compound, symmetry, theory, calculated band gap [eV]
Ni2Se, Cmcm, HSEsol, 0.00